Formula	System	Functional	Remark	Result
additional Zn atom in phosphosilicate glass (PSG) containing one P atom for every eight Si atoms	defect charge +1, energetically preferred site of each cell, arithmetic mean over cells	DFT-r2SCAN	this method missed its lab check; the glass is a bond-switching model	shortest interatomic distance from Zn 1.96 Å
In-Ga-Zn oxide (amorphous, 1:2:1 metal atomic ratio)	O atom (bonded to 3 Ga; 2.86 Å from the defect) at an O vacancy (charge +2; the missing O was bonded to 3 Ga; nearest metals Ga at 2.5 Å, Ga at 2.7 Å, Ga at 3.3 Å, Zn at 3.3 Å and Zn at 3.4 Å)	LAK on r²SCAN geometries	such values missed their lab check; a learned potential made the glass; includes a lasting rearrangement of the glass	C_Q(¹⁷O) 4.44 MHz